## wurtzite zinc oxide, Ag–Sn defect pair (Ag$_{Zn}$–Sn$_{Zn}$), charge +2, spin 1/2, about C1 symmetry, nucleus: O with 3 Zn at 1.95 to 2.00 Å and 1 Ag at 2.03 Å, 2.03 Å from the atom with the most spin
HSE06 results
isotropic ¹⁷O hyperfine coupling a: -26.8 MHz
axial ¹⁷O hyperfine coupling b (A∥ = a + 2b): -31.8 MHz
quadrupole coupling eQVzz/h of ¹⁷O: -3.28 MHz
field-gradient asymmetry η: 0.20
net spin on the atom (in its Voronoi cell): 0.190 electrons
net s spin on the atom (in its PAW sphere): 0.005 electrons

## romarchite (tin monoxide), N–vacancy defect pair (N$_{O}$–Vac$_{O}$), in the q = -1 charge state
r²SCAN results
Bader charge of Sn (mean over 2 atoms 1.7 Å from the defect's centre): 1.01 e
Bader charge of O (one atom 2.9 Å from the defect's centre): -1.32 e
Bader charge of O (one atom 3.0 Å from the defect's centre): -1.31 e
Bader charge of Sn (mean over 2 atoms 3.1 Å from the defect's centre): 0.88 e
Bader charge of O (mean over 2 atoms 3.1 Å from the defect's centre): -1.32 e
Bader charge of Sn (mean over 2 atoms 3.2 Å from the defect's centre): 1.25 e

## non-crystalline In–Ga–Zn oxide with [In]:[Ga]:[Zn] = 3:1:1, Zn atom (bonded to 4 O at 1.84 to 2.01 Å), pristine structure from quench run 8
r²SCAN results
remark: such values missed their lab check; a learned potential made the glass; the sign means little, as η is near 1
quadrupole coupling C_Q of ⁶⁷Zn: 20.4 MHz
field-gradient asymmetry η: 0.90

## amorphous InZnO_x (In/Zn = 5/1), In atom (bonded to 5 O; 3.80 Å from the defect) at an O vacancy (charge +2; the missing O was bonded to 3 In; nearest metals In at 2.2 Å, In at 2.4 Å, In at 2.7 Å, Zn at 2.9 Å and In at 3.4 Å)
r²SCAN results
remark: not checked against measurements; a learned potential made the glass; without the cell's charged background, about 0.2 eV higher per unit of positive charge; with the core hole its sign may differ
initial-state In 1s binding-energy shift (relative to its element's mean in the defect-free film): 0.48 eV
initial-state In 1s binding-energy shift (relative to the same atom without the defect): 0.11 eV

## amorphous InGaZnO4 with 6.9 OH per nm², loss peak (mostly the umbrella of CH3 bonded to Al) in the infrared difference spectrum (after less before, reacting groups only, field normal to the surface, 20 cm-1 line width) of the step O-H* + O-AlMe2* → (O)2AlMe* + CH4 (earlier: AlMe3 monomer binds at O-H and loses Me as CH4), 1.2 nm² cell
r2SCAN+rVV10 results
remark: not checked against measurements; one small patch, and a learned potential made the glass; noisy force constants; the product may have lower forms
infrared intensity lost (per cell, as that of one line of the same height): 9.7 km/mol

## Ti2AlN (P63/mmc), Mg migration by the interstitial mechanism
r²SCAN results
remark: a structure wasn't relaxed in its final electronic state
magnetic moment of Mg (at the transition state): 0 μB
relaxation volume (at the transition state): 16.3 Å³
shortest Mg-Al distance (at the transition state): 2.34 Å
shortest Mg-Ti distance (at the transition state): 2.77 Å

## β-Ga2O3 (C2/m), interstitial O, net spin 0 μB at charge 0 and 1 μB at charge -1, in a metastable form at charge 0
HISS results
remark: a lower electronic state was found; one charge is never the lowest (negative U); one vibration describes it poorly; from an extrapolated curve; such values missed their lab check
Huang Rhys factor (charge -1, from the geometry of charge 0): 150

## gaseous MoH(C6H6)(OH)(CO)2
ωB97X-D3(BJ) results
dipole moment: 4.75 D

## zinc-blende GaP (F-43m), Sb migration by the interstitial mechanism, path: the lowest for long-range travel, charge -1
r²SCAN results
remark: not checked against measurements
migration barrier: 1.79 eV

## Ti(CH$_3$)Cl$_3$* splitting into TiCl$_3$* and CH$_3$* on the (111) facet of C54-TiSi$_2$, Si-terminated, with 10.3 Cl per nm² preadsorbed, surface cell area 1.36 nm²
harmonic transition-state theory on r2SCAN+rVV10//rev-vdW-DF2 results
remark: the same calculation in rev-vdW-DF2 missed its lab check on clean surfaces' barriers; the layer has a lower arrangement that the search missed; the surface itself rearranges; counts from the reactant's rearranged layer; may include a further rebuilding of the surface; may be too fast, as any rise to the separated fragments isn't counted
log10 of the reaction probability per collision from the gas (300 °C, if the layer doesn't block it): -11.6

## one H substituting for O in amorphous In-Ga-Sn oxide (In:Ga:Sn = 4:1:1), site average
r²SCAN results
remark: a learned potential made the glass; not checked against measurements; in r2SCAN it would probably ionise first at some sites
lowest single-hop barrier (charge +1, from H on metal to a hydroxyl): 1.02 eV
lowest single-hop barrier (charge +1, H moves among the metals): 1.80 eV

## bare m-HfO$_2$(001) surface, Al atom (bonded to 2 C and Cl, and to O of the surface) of intact adsorbed AlMe2Cl, θ = 0.95 nm⁻²
r2SCAN ΔSCF on r2SCAN+rVV10 geometries results
remark: not checked against measurements; the surface is metastable, as it has a lower form; a bond of the surface opens
core-level Al 2p3/2 binding-energy shift (relative to Al bonded to 2 C and Cl in gaseous AlMe2Cl): -1.85 eV
initial-state part of the Al 2p3/2 shift (relative to Al bonded to 2 C and Cl in gaseous AlMe2Cl): -0.62 eV
final-state (screening) part of the Al 2p3/2 shift (relative to Al bonded to 2 C and Cl in gaseous AlMe2Cl): -1.23 eV

## amorphous Ga-Zn oxide (Ga:Zn = 1:2), O atom (bonded to 1 Ga and 2 Zn; 3.56 Å from the defect) at interstitial H (charge -1; as a hydroxyl; nearest metals Ga at 2.4 Å, Zn at 2.4 Å, Zn at 2.5 Å, Zn at 2.6 Å and Zn at 2.7 Å)
r²SCAN results
remark: not checked against measurements; a learned potential made the glass; metals trap two of the electrons, and in HSE06 such forms are almost never as stable as charge +1; without the cell's charged background, about 0.2 eV higher per unit of positive charge; with the core hole its sign may differ
initial-state O 1s binding-energy shift (relative to its element's mean in the defect-free film): -0.10 eV
initial-state O 1s binding-energy shift (relative to the same atom without the defect): -0.39 eV

## Ta(110) with 7.3 F/nm² on the terrace, etch step *TaF2 + *F → TaF3(g) (the Ta is an adatom, and takes F from the terrace), 1.23 nm² surface cell
transition-state theory on r2SCAN+rVV10 results
remark: not checked against measurements; the products lie above the transition state
log10 of the rate constant of crossing the barrier in s⁻¹ (25 °C): -4.9
log10 of the rate constant of crossing the barrier in s⁻¹ (250 °C): 2.9
log10 of the rate constant of crossing the barrier in s⁻¹ (600 °C): 7.0

## quartz (silica) (P3$_2$21, no. 154), Zr–Cu defect pair (Zr$_{Si}$–Cu$_{i}$), charge 0, spin 1/2, about C1 symmetry, nucleus: O with 2 Si at 1.63 to 1.64 Å and 1 Cu at 2.19 Å, 2.19 Å from the atom with the most spin
r2SCAN on HSE06 geometries results
remark: this charge is never the stable one; in a test radical the isotropic part was over 25% off the all-electron value
isotropic ¹⁷O hyperfine coupling a: -28.6 MHz
axial ¹⁷O hyperfine coupling b (A∥ = a + 2b): -2.24 MHz

## amorphous GaZnO_x (Ga/Zn = 5/1), O atom (bonded to 3 Ga; 2.78 Å from the defect) at interstitial H (charge -1; as a hydroxyl; nearest metals Ga at 2.4 Å, Ga at 2.5 Å, Ga at 2.5 Å, Ga at 2.7 Å and Ga at 2.9 Å)
HSE06 on r2SCAN geometries results
remark: such values missed their lab check; a learned potential made the glass; metals trap two of the electrons; includes a lasting rearrangement of the glass
quadrupole coupling C_Q of ¹⁷O: 5.90 MHz

## pristine tungsten (100) surface, one impact of a neutral 25 eV He atom, normal incidence, aim line 1.86 Å off one topmost W and 1.99 Å off a second topmost W, 0 K, frame of greatest force on the projectile
PBEsol on r2SCAN geometries results
remark: not checked against measurements; one trajectory, not a mean
potential energy (relative to the slab at rest and the projectile far away): 21.83 eV

## Si-Si bond cleavage in Si(SiH$_3$)(OH)$_2$-SiH$_3$ (a cluster model of silicon) by F⁻ in aqueous solution, A-type (associative) path, +1 explicit H2O, 1 M etchant
ωB97M-V/SMD//B3LYP-D4 results
remark: this method missed its lab check; with so few waters the separated reactants lie too high, so the etchant seems too reactive
Gibbs energy of the reactant complex relative to the separated reactants (25 °C): -13.5 kJ/mol
Gibbs energy of the first transition state relative to the separated reactants (Si-F forms, 25 °C): 2.2 kJ/mol
Gibbs energy of the first intermediate relative to the separated reactants (adduct, 25 °C): -13.8 kJ/mol
Gibbs energy of the second transition state relative to the separated reactants (Si-Si breaks, 25 °C): -9.3 kJ/mol
Gibbs energy of the second intermediate relative to the separated reactants (with the bond broken and a new group on the center, 25 °C): -17.0 kJ/mol
Gibbs energy of the third transition state relative to the separated reactants (H transfer, 25 °C): -11.6 kJ/mol

## Si on Ga's site with added H near the interface of Si3N4 on the polar faces of GaN, 5.9 Å inside GaN from interface 1, Si$_3$N$_4$/GaN on the (0001) Ga face
HSE06 results
remark: one site in one model; a metastable level; the passivant doesn't stay bonded at the defect; this method missed its lab check
transition level above valence band of GaN (+2/+1): 2.81 eV
transition level above valence band of GaN (+1/0): 2.05 eV

## diamond (carbon), Al–Mg defect pair (Al$_{C}$–Mg$_{C}$), charge 0, spin 1/2, about Cs symmetry, nucleus: Mg with 9 C at 1.82 to 2.09 Å and 1 Al at 2.16 Å, part of the defect, 3.59 Å from the atom with the most spin
HSE06 results
remark: the isotropic part lacks core polarization
principal ²⁵Mg hyperfine value (smallest in size): 0.10 MHz
principal ²⁵Mg hyperfine value (middle in size): 2.14 MHz
principal ²⁵Mg hyperfine value (largest in size): 2.29 MHz

## amorphous InGaO_x (In/Ga = 1/2), In atom (with a share of the trapped electrons; neighbours O at 2.09, 2.12, 2.14 and 2.60 Å; nearest metal Ga at 2.54 Å; 3.17 Å from the defect) at interstitial H (charge -1; as a hydroxyl; nearest metals Ga at 2.5 Å, In at 2.7 Å, Ga at 3.1 Å, In at 3.2 Å and Ga at 3.2 Å)
r²SCAN results
remark: a learned potential made the glass; the structure isn't a minimum in HSE06; metals trap two of the electrons, and in HSE06 such forms are almost never as stable as charge +1; includes a lasting rearrangement of the glass
gain of s electrons in the atom's sphere (relative to the same atom without the defect): 0.10

## amorphous In2O3, O atom (bonded to 3 In; 3.44 Å from the defect) at an O vacancy (charge +2; the missing O was bonded to 3 In; nearest metals In at 2.2 Å, In at 2.4 Å, In at 2.6 Å, In at 3.0 Å and In at 3.4 Å)
r²SCAN results
remark: such values missed their lab check; a learned potential made the glass
quadrupole coupling C_Q of ¹⁷O: 3.96 MHz
field-gradient asymmetry η: 0.32

## acac detachment on Al/Ru-terminated RuAl(110) (Al(N(CH$_3$)$_2$)(acac) → Al(N(CH$_3$)$_2$) + acac, all species adsorbed), acac: acetylacetonate
harmonic transition-state theory on optB88-vdW//rev-vdW-DF2 results
remark: the same calculation in rev-vdW-DF2 missed its lab check on barriers; DFT didn't follow the whole path
log10 of the forward rate constant in s⁻¹ (200 °C): 0.7
log10 of the forward rate constant in s⁻¹ (300 °C): 2.8
log10 of the forward rate constant in s⁻¹ (400 °C): 4.3
log10 of the backward rate constant in s⁻¹ (300 °C, per site at unit coverages): 10.0

## non-crystalline In–Ga–Zn oxide with [In]:[Ga]:[Zn] = 3:2:1, Zn atom (bonded to 4 O at 1.93 to 2.02 Å) (the lower in coupling of 2 such), pristine structure from quench run 7
HSE06 on r2SCAN geometries results
remark: such values missed their lab check; a learned potential made the glass
quadrupole coupling C_Q of ⁶⁷Zn: 19.0 MHz